Computed values

[r2SCAN molecular dynamics] rearranged form of amorphous SiO2 with F, one impact of a neutral 25 eV H atom, incident along the normal, aimed at a point 0.1 Å from the highest Si atom, on a line that passes 0.89 Å from F 0.8 Å above the top and 0.10 Å from Si 0.4 Å below the top, slab at 0 K, depths below the host's highest atom, negative above it (remark: one trajectory, not a mean; a learned potential made the glass): projectile d_NN (t = 5.6 fs) = 0.78 angstrom, projectile d_NN (t = 6.4 fs) = 1.06 angstrom, projectile d_NN (t = 7.4 fs) = 1.64 angstrom, projectile d_NN (t = 8.4 fs) = 2.03 angstrom, projectile d_NN (t = 9.3 fs) = 2.52 angstrom, projectile d_NN (t = 10.3 fs) = 3.06 angstrom
[r2SCAN+rVV10] bare Cu(111), bis(cyclopentadienyl)ruthenium adsorbed on a full inhibitor layer of acetic acid (bound by AcOH → C2H3O2* + ½ H2; 6.7 per nm²), 1.48 nm² cell: closest-contact distance r_min from adsorbate H to inhibitor H = 2.26 angstrom, precursor Ru height above the top non-hydrogen atom of the undisturbed layer = 3.6 angstrom, total Bader charge of the adsorbed molecule = 0.00 e
[r2SCAN+rVV10] wurtzite-type AlN with lutetium substituted on 4.17% of the cation sites, fully relaxed Al46Lu2N48 supercell, one special quasi-random structure (remark: this method missed its lab check): ε_xx^∞ (x ⊥ c) = 4.31, ε_zz^∞ (z ∥ c) = 4.49
[scalar-relativistic r2SCAN] isolated neutral Cs–W atom pair, sign convention: + for a positive W end, state: lowest found: μ(R = 1.5 Å) = -0.69 D, μ(R = 1.6 Å) = -0.87 D, μ(R = 1.8 Å) = -1.25 D, μ(R = 2 Å) = -5.70 D, μ(R = 2.2 Å) = -6.04 D, μ(R = 2.4 Å) = -6.57 D